## antipolar Pbca Hf0.5Zr0.5O2 (011) slab in vacuum (8 cation layers), indexed on a 10.0 × 5.2 × 5.1 Å cell, Hf and Zr in alternate planes, with 6 H2O taken up on each face per 73 Å² cell
r²SCAN+rVV10 results
remark: not checked against measurements; some molecules are loosely bound and turn easily; sensitive to the arrangement of H
effective coordination number in cation layer 1 (counted from the face with the higher vacuum level): 6.3
effective coordination number in cation layer 2 (counted from the face with the higher vacuum level): 6.8
effective coordination number in cation layer 3 (counted from the face with the higher vacuum level): 6.8
effective coordination number in cation layer 4 (counted from the face with the higher vacuum level): 6.9
effective coordination number in cation layer 5 (counted from the face with the higher vacuum level): 6.9
effective coordination number in cation layer 6 (counted from the face with the higher vacuum level): 6.8

## a free-standing (100) film of 8 cation layers cut from polar orthorhombic (Pmn21) HfO2, indexed on a 3.4 × 5.1 × 3.8 Å cell, with 2 H2O taken up on each face per 39 Å² cell
r²SCAN+rVV10 results
remark: not checked against measurements
effective coordination number in cation layer 1 (counted from the surface, mean of both faces): 5.7
effective coordination number in cation layer 2 (counted from the surface, mean of both faces): 6.8
effective coordination number in cation layer 3 (counted from the surface, mean of both faces): 6.7
effective coordination number in cation layer 4 (counted from the surface, mean of both faces): 6.7

## (110) slab in vacuum with 2 cation layers cleaved from bulk α-PbO2-type GeO2 (space group Pbcn), indexed on a 4.3 × 5.3 × 4.8 Å cell, bare
r²SCAN+rVV10 results
remark: not checked against measurements
effective coordination number in cation layer 1 (counted from the surface, mean of both faces): 5.3

## a free-standing (100) film of 8 cation layers cut from anatase (I41/amd) TiO2, 2×1 cell, with 4 NH3 taken up on each face per 72 Å² cell
r²SCAN+rVV10 results
remark: not checked against measurements
effective coordination number in cation layer 1 (counted from the surface, mean of both faces): 5.2
effective coordination number in cation layer 2 (counted from the surface, mean of both faces): 5.8
effective coordination number in cation layer 3 (counted from the surface, mean of both faces): 5.9
effective coordination number in cation layer 4 (counted from the surface, mean of both faces): 6.0

## freestanding corundum-type Ga2O3 (α phase, R-3c) nanosheet with (10-10) faces and a thickness of 9 cation layers, indexed on a 5.0 × 5.0 × 13.4 Å cell, bare
r²SCAN+rVV10 results
remark: not checked against measurements
effective coordination number in cation layer 1 (counted from the surface, mean of both faces): 3.8
effective coordination number in cation layer 2 (counted from the surface, mean of both faces): 5.25
effective coordination number in cation layer 3 (counted from the surface, mean of both faces): 5.55
effective coordination number in cation layer 4 (counted from the surface, mean of both faces): 5.6
effective coordination number in cation layer 5 (counted from the surface, mean of both faces): 5.8